compound	case	method	remark	result
HCl + Zn(OH)(SeH)(H₂O)₂ → ZnCl(OH)(H₂O)₂ + SeH₂ (in water)	undissociated molecules at 1 mol/L in pure water, no explicit solvent	r²SCAN-D4/SMD//B3LYP-D4	checked against only a few measurements	reaction Gibbs energy ΔrG at 25 °C -41.9 kJ/mol
Br₂ + Cd(OH)(SeH)(H₂O)₂ → CdBr(OH)(H₂O)₂ + SeHBr (in water)	undissociated molecules at 1 mol/L in pure water, no explicit solvent	DLPNO-CCSD(T)/CBS//B3LYP-D4 plus ωB97M-V/SMD solvation	checked against only a few measurements	reaction Gibbs energy ΔrG at 25 °C -111.7 kJ/mol
HCl + Ge(GeH₃)₃(OGeH₃) → GeCl(GeH₃)₃ + GeH₃(OH) (in water)	undissociated molecules at 1 mol/L in pure water, no explicit solvent	ωB97M-V/SMD//B3LYP-D4	checked against only a few measurements	reaction Gibbs energy ΔrG at 25 °C -66.2 kJ/mol; reaction energy (electronic, no ZPE or thermal corrections) -64.6 kJ/mol
the aqueous reaction NH2OH + SiH(SiH3)(OSiH3)2 → Si(ONH2)(SiH3)(OSiH3)2 + H2	undissociated molecules at 1 mol/L in pure water, no explicit solvent	ωB97M-V/C-PCM//B3LYP-D4	checked against only a few measurements	reaction Gibbs energy ΔrG at 25 °C -86.2 kJ/mol
HCl + Se(GeH₃)(GeH₂OH) → SeH(GeH₃) + GeH₂Cl(OH) (in water)	undissociated molecules at 1 mol/L in pure water, no explicit solvent	PBE0-D3(BJ)/SMD//B3LYP-D4	checked against only a few measurements	reaction Gibbs energy ΔrG at 25 °C -19.9 kJ/mol
the aqueous reaction H14F2Si10 (SMILES F[Si]1(F)[SiH]2[SiH2][SiH]3[SiH2][SiH]([SiH2]2)[SiH2][SiH]1[SiH2]3) + HOCl → HCl + H14F2OSi10 (SMILES F[Si]1(F)O[SiH]2[SiH2][SiH]3[SiH2][SiH]([SiH2]2)[SiH2][SiH]1[SiH2]3)	undissociated molecules at 1 mol/L in pure water, no explicit solvent	ωB97M-V/SMD//B3LYP-D4	checked against only a few measurements	reaction Gibbs energy ΔrG at 25 °C -434.1 kJ/mol; reaction energy (electronic, no ZPE or thermal corrections) -440.5 kJ/mol
the aqueous reaction HF + SiF3(CH2Cl) → CH3Cl + SiF4	undissociated molecules at 1 mol/L in pure water, no explicit solvent	PBE0-D3(BJ)/SMD//B3LYP-D4	checked against only a few measurements; the continuum hydrates HF too weakly	reaction Gibbs energy ΔrG at 25 °C -117.0 kJ/mol
reaction H₂O + Ga(OH)₂(NHGaF(OH)(H₂O))(H₂O) → Ga(OH)₂(NH₂)(H₂O) + GaF(OH)₂(H₂O) in water	undissociated molecules at 1 mol/L in pure water, no explicit solvent	r²SCAN-D4/SMD//B3LYP-D4	checked against only a few measurements	reaction Gibbs energy ΔrG at 25 °C -1.8 kJ/mol
H₂O + SiF₃(SiH₂OH) → SiH₃(OH) + SiF₃(OH) (in water)	undissociated molecules at 1 mol/L in pure water, no explicit solvent	LC-ωPBE-D3(BJ)/SMD//B3LYP-D4	checked against only a few measurements	reaction Gibbs energy ΔrG at 25 °C -116.2 kJ/mol
S(O)₂(OH)(OOH) + SiH(OH)₃ → H₂SO₄ + Si(OH)₄ (in water)	undissociated molecules at 1 mol/L in pure water, no explicit solvent	r²SCAN-D4/SMD//B3LYP-D4	checked against only a few measurements	reaction Gibbs energy ΔrG at 25 °C -459.3 kJ/mol
the aqueous reaction CH3COOH + SiF(OSiH3)3 → SiF(OSiH3)2(OC(O)(CH3)) + SiH3(OH)	undissociated molecules at 1 mol/L in pure water, no explicit solvent	LC-ωPBE-D3(BJ)/SMD//B3LYP-D4	checked against only a few measurements	reaction Gibbs energy ΔrG at 25 °C 32.9 kJ/mol
reaction H₃PO₄ + Ge(OH)(GeH₃)₂(OGeH₃) → P(O)(OH)₂(OGe(OH)(GeH₃)₂) + GeH₃(OH) in aqueous solution	undissociated molecules at 1 mol/L in pure water, no explicit solvent	LC-ωPBE-D3(BJ)/SMD//B3LYP-D4	checked against only a few measurements	reaction Gibbs energy ΔrG at 25 °C -18.0 kJ/mol